compound & case & method & remark & result \\
\hline
pristine Pt(111) & reaction Hf(MeCp)2Me2 → Hf(MeCp)Me2* + MeCp* (Hf(MeCp)2Me2 = dimethylbis(methylcyclopentadienyl)hafnium), cell footprint 1.07 nm² & optB88-vdW//r²SCAN+rVV10 & r2SCAN+rVV10 missed its lab check on barriers; a higher saddle may lie on the way; crowded by its periodic images; its electronic state is in doubt; the saddle may be that of another motion & transition-state energy (relative to the separated reactants) -1.74 eV \\
the gas-phase dissociative ionization e⁻ + TeOF3 → TeF3⁺ + O + 2 e⁻ & - & CCSD(T)//ωB97X-D3(BJ) & not checked against measurements & thermochemical threshold energy at 0 K 11.31 eV \\
near-interface N dangling bond back-bonded to two Si for Si$_{3}$N$_{4}$ on polar GaN faces & 3.3 Å into the amorphous Si3N4 from interface 1, the Ga face, (0001), of GaN against Si3N4, Fermi level at the VBM of GaN, against H2 molecules & r²SCAN & one site in one model; the defect moves or rebonds away from this site; not checked against measurements & formation energy from the H-passivated site (charge -1) 3.45 eV \\
3-hexyne adsorbed on TiN(111), with a full layer of O in the places of the next N, and H on one O in three & molecular adsorption, coverage 0.62 nm⁻² & r²SCAN+rVV10 & an idealized termination & deformation energy of the surface 0.02 eV; deformation energy of the adsorbate 0.01 eV; interaction energy of the deformed adsorbate and surface -0.88 eV; nonlocal dispersion term of the adsorption energy -0.42 eV \\
gallium arsenide & vacancy-N pair (Va$_{Ga}$–N$_{As}$), charge -3, atom: Ga with 1 N at 1.92 Å and 3 As at 2.51 to 2.53 Å, 1.9 Å from the defect & HSE06 ΔSCF on r²SCAN geometries & such values missed their lab check, which had only other elements; one k-point can split like atoms by about 0.3 eV & core-level Ga 2p binding-energy shift (relative to the perfect crystal) -0.66 eV \\
polar orthorhombic (Pca21) ZrO$_{2}$ with Ge on 9.38% of the cation sites & zero stress, one Zr$_{29}$Ge$_{3}$O$_{64}$ special quasirandom structure (SQS) & r²SCAN+rVV10 & the polar phase is strongly distorted & mean static permittivity (at fixed strain) 31.7; static permittivity along the long axis a (at fixed strain) 20.2; static permittivity along b (at fixed strain) 33.4; static permittivity along the polar axis c (at fixed strain) 41.6 \\
low-density amorphous structure of InGaZnO$_{4}$ at 4.75 grams per cubic centimetre & O atom (bonded to 1 In, 1 Ga and 2 Zn; to 1 In, 1 Ga and 1 Zn without the defect; 3.05 Å from the defect) at an O vacancy (charge +2; the missing O was bonded to 2 In and 1 Ga; nearest metals Ga at 2.0 Å, In at 2.4 Å, Zn at 2.8 Å, Ga at 2.8 Å and In at 2.8 Å) & r²SCAN & not checked against measurements; a learned potential made the glass; includes a lasting rearrangement of the glass; without the cell's charged background, about 0.2 eV higher per unit of positive charge; with the core hole its sign may differ & initial-state O 1s binding-energy shift (relative to its element's mean in the defect-free film) 0.80 eV; initial-state O 1s binding-energy shift (relative to the same atom without the defect) 0.58 eV \\
otherwise H-covered Si(001)-(2×1) with SB steps (rebonded) & reaction SiH3Cl(g) → SiH2Cl* + H* (dissociative adsorption) at two neighbouring rebonded atoms at a step's foot (bare Si and bare Si), cell cross-section 4.73 nm² parallel to the surface & rev-vdW-DF2//r²SCAN+rVV10 & r2SCAN+rVV10 missed its lab check on barriers; a barrierless path may exist & activation barrier (from the adsorbed state) -0.08 eV; transition-state energy (relative to the separated reactants) -0.46 eV; reverse barrier 2.09 eV; overall barrier (largest rise from any state to a later one) 0.00 eV \\
gas-phase reaction SiMe3(OSiH3) → SiMe3 + OSiH3 & - & CCSD(T)//PBE0-D3(BJ) & not checked against measurements & bond dissociation enthalpy at 298 K 574.6 kJ/mol \\
β-Si3N4(0001) with 6.0 OH and 6.0 NH per nm², carrying the product of O-H* + MoO2(acac)2 → O-MoO2(acac)* + Hacac & reaction MoO2(acac)* + H2 → MoHO2* + Hacac, 1.50 nm² slab cell, gas phase at 10 Pa & transition-state theory on ωB97M-V//r²SCAN+rVV10 & not checked against measurements; the slab has a lower form & log10 of the net rate per site in s⁻¹, ignoring competing reactions (150 °C) -14.4; log10 of the net rate per site in s⁻¹, ignoring competing reactions (250 °C) -11.2; log10 of the net rate per site in s⁻¹, ignoring competing reactions (350 °C) -9.0; log10 of the net rate per site in s⁻¹, ignoring competing reactions (450 °C) -7.4 \\
a-Ga-Zn-O (Ga:Zn = 1:5) containing an O_i defect & site optimized at q = 0 to a peroxide unit, with Zn neighbors 1.94 and 2.00 Å from one O and 1.96 and 1.97 Å from the other & HSE & a learned potential made the glass; not checked against measurements, and a related check on crystals missed; a single hole may be bound too weakly; one site in one model & effective correlation energy U -0.57 eV \\
Pca2_1 HfO$_{2}$ (101) slab in vacuum (8 cation layers) & polar axis c, positive face has 1 O swapped out for N and negative face gains an equal number of H⁺ per 36 Å² cell & r²SCAN+rVV10 & not checked against measurements & mean cation Bader charge in cation layer 1 (counted from the polarization's positive face) 2.52 e; mean cation Bader charge in cation layer 2 (counted from the polarization's positive face) 2.60 e; mean cation Bader charge in cation layer 3 (counted from the polarization's positive face) 2.64 e; mean cation Bader charge in cation layer 4 (counted from the polarization's positive face) 2.66 e; mean cation Bader charge in cation layer 5 (counted from the polarization's positive face) 2.66 e; mean cation Bader charge in cation layer 6 (counted from the polarization's positive face) 2.66 e \\
free pair of neutral nickel atoms & lowest-energy state found, with respect to the isolated atoms & scalar-relativistic LDA & not checked against measurements & interaction energy (2 Å apart) -3.769 eV \\
gas-phase dissociation Ir(hfac)(CO)⁻ → Ir(hfac)⁻ + CO & hfac: hexafluoroacetylacetonato & ωB97M-V//ωB97X-D3(BJ) & not checked against measurements; spin-contaminated & dissociation energy at 0 K 3.49 eV \\
CH$_{3}$C(C)(CH$_{3}$)NH$_{2}$ adsorbate on Co(0001) & - & RPBE//rev-vdW-DF2 & the same calculation in rev-vdW-DF2 missed its lab check & formation energy (against CH4(g), NH3(g) and H2(g)) 4.62 eV \\
interstitial chlorine in amorphous In$_{2}$O$_{3}$ & site optimized at q = -1 to chloride, Cl bound to In neighbors at 2.58 Å, 2.60 Å and 2.96 Å, ε$_{F}$ at the CBM, Cl chemical potential from ½Cl$_{2}$ & r²SCAN & a learned potential made the glass; not checked against measurements; one site in one model & formation energy (charge -1) -0.29 eV \\
atomic O adsorbed on α-cristobalite SiO2(101) with 4.9 single silanols per nm² & coverage 0.61 per nm², reacted: O2H (with OH from the surface, on Si) & r²SCAN+rVV10 & this method missed its lab check; other products may be lower & reactive adsorption energy from the gas (negative if exothermic) -1.86 eV \\
amorphous Si4O5N2 & one N2 molecule, at one cell's bottleneck, in a ring of 6 Si, 1 N and 5 O atoms, centred 1.98 Å from the nearest atom of the undisturbed glass, closest contact N to O 2.49 Å & PBE0-D3(BJ) on r²SCAN+rVV10 geometries & not checked against measurements; a learned potential made the glass & barrier to permeation (highest point of the easiest path through the glass, relative to the free gas) 1.82 eV; barrier to diffusion (highest point of the easiest path through the glass, relative to the lowest site) 2.08 eV \\
CNH$_{2}$* → NH$_{2}$* + C* on Ru(0001) & - & optB88-vdW//rev-vdW-DF2 & the same calculation in rev-vdW-DF2 missed its lab check & activation barrier from the adsorbed reactant 1.35 eV \\
In at the Σ13 (320) symmetric tilt grain boundary about [001] in fcc Cu & one segregated atom for every 0.69 nm² of boundary & GGA-PBEsol & only its sign in r2SCAN was checked against measurements & Rice-Wang change in the work of separation per solute atom (negative if embrittling) (solute at its most stable site on either fracture surface) -0.36 eV \\
As dangling bond (backed by three Ga) with added H near the interface of HfO2 on GaAs(110) & 0.9 Å into the GaAs from interface 1, its upper (110) face against HfO$_{2}$ & r²SCAN & one site in one model; this method missed its lab check & As-H bond length (charge state 0) 1.514 Å; harmonic As-H stretch wavenumber (charge state 0) 2180 cm-1; anharmonic As-H stretch wavenumber (charge state 0) 2110 cm-1; harmonic As-D stretch wavenumber (charge state 0) 1553 cm-1; anharmonic As-D stretch wavenumber (charge state 0) 1517 cm-1 \\
Σ21 coincidence site lattice (4-21)[11-2] symmetric tilt boundary in face-centred cubic Al & - & r²SCAN & not checked against measurements & work of separation 1.66 J/m² \\
adsorbed Mo(HCl)N on β-phase Mo$_{2}$N(001) with a mixed Mo–N termination & - & r²SCAN+rVV10//rev-vdW-DF2 & the same calculation in rev-vdW-DF2 missed its lab check; some starts fell apart, so it may be short-lived & formation energy (against Mo(s), HCl(g), NH3(g) and H2(g)) 0.66 eV \\
pristine Mo(110) & reaction EtI → I* + C2H5* (EtI = iodoethane), cell footprint 1.12 nm² & optB88-vdW//r²SCAN+rVV10 & not checked against measurements & reaction energy (from the separated reactants to the adsorbed products) -3.26 eV \\
a-InGaZnO (In:Ga:Zn = 5:1:3) & O atom (bonded to 2 In and 2 Zn; 3.10 Å from the defect) (the higher in coupling of 2 such) at an O vacancy (charge 0; the missing O was bonded to 3 In and 1 Zn; nearest metals Zn at 1.6 Å, In at 2.0 Å, In at 2.2 Å, In at 2.4 Å and In at 3.6 Å) & r²SCAN & such values missed their lab check; a learned potential made the glass; it may ionize in a larger cell; the sign means little, as η is near 1 & quadrupole coupling C_Q of ¹⁷O 2.21 MHz; field-gradient asymmetry η 0.90 \\
a-Si$_{2}$N$_{2}$O surface with 1.7 NH$_{2}$ nm⁻², 3.4 OH nm⁻² and 3.4 NH nm⁻² & reaction N-H* + SiH4 → N-SiH3* + H2, cell footprint 1.18 nm² & ωB97M-V//r²SCAN+rVV10 with a CCSD(T) cluster correction & not checked against measurements; its edge-sharing tetrahedra may be unusually reactive; one patch of a glass that a learned potential made; the slab has a lower form & reaction energy (from the separated reactants to the adsorbed products) -0.54 eV; reaction energy (from the separated reactants to the separated products) -0.48 eV; desorption energy of the gaseous product 0.06 eV \\
pre-reactive complex of MoO$_{2}$I$_{2}$ and N$_{2}$H$_{4}$ in their gas-phase addition to form MoO(NH$_{2}$NH)(OH)I$_{2}$ & singlet spin state & r²SCAN-D4//ωB97X-D3(BJ) & not checked against measurements & enthalpy at 298 K relative to the separated reactants -78.5 kJ/mol \\
a-InGaZnO (In:Ga:Zn = 4:2:3) & Zn atom (bonded to 4 O at 1.91 to 2.00 Å) (the higher in coupling of 2 such), quenched structure 3, no defects & r²SCAN & such values missed their lab check; a learned potential made the glass & quadrupole coupling C_Q of ⁶⁷Zn 18.1 MHz; field-gradient asymmetry η 0.06 \\
H at an interstitial site in amorphous In-Ga-Zn oxide (In:Ga:Zn = 2:3:1 at. ratio) & realization no. 4 of the 174-atom cell & DD-PBE0 & a learned potential made the glass; not checked against measurements & transition level below conduction band (+1/-1, between each charge's most stable site, counting only the hydride at -1) -0.49 eV; transition level below conduction band (+1/-1, between each charge's most stable site) -0.16 eV \\
second transition state in the aqueous oxidation of the Si-Si bond of SiHF-Si on an edge of a ten-atom cage cut from silicon and capped with H, as on a (100) face (a cluster model of silicon) by H2O2 & 3 further explicit waters, etchant at 1 mol/L, multistep oxidation; at this point: Si-O forms, Si-Si breaks, O-O breaks and 2 H transfers & B3LYP-D4/C-PCM & - & Si-Si distance (bond to the leaving group) 2.464 Å; magnitude of the imaginary frequency 538 cm-1 \\
tetragonal (P42/nmc) ZrO2 with La on 12.5% of the cation sites, Ti on 6.25% of the cation sites and compensating vacancies on 3.12% of the O sites & stress-free, one quasi-random Zr26La4Ti2O62 cell & r²SCAN+rVV10 & the tetragonal cell is distorted, and is tetragonal only on average & effective coordination number of La 7.7; mean bond length of La 2.441 Å; effective coordination number of Zr 6.7; mean bond length of Zr 2.154 Å; effective coordination number of Ti 4.2; mean bond length of Ti 1.879 Å \\
CH$_{3}$N(CH$_{3}$)CHC(CH$_{2}$)O adsorbed on Ni-terminated δ-Ni$_{2}$Si(100) (axes b < a < c) & - & rev-vdW-DF2 & - & shortest bond from adsorbate C to surface Ni 2.07 Å; shortest bond from adsorbate O to surface Ni 1.95 Å; shortest bond from adsorbate N to surface Ni 2.04 Å; longest C-C bond length within the adsorbate 1.46 Å; C-O bond length within the adsorbate 1.30 Å; longest C-N bond length within the adsorbate 1.48 Å \\